First-principles data

Sc4YN5 [R-3m] by PET-OMAD-S (machine-learned potential) → lowest optical phonon at the zone centre (negative if imaginary) 116.5 cm⁻¹